crystal	symmetry	system	functional	average volume per atom [Å3/atom]
VW₃	No. 65	-	PBE	15.5
WMoO₆	No. 85	-0.75% uniaxial strain parallel to [100]	PET-OMat-S (machine-learned potential)	14.0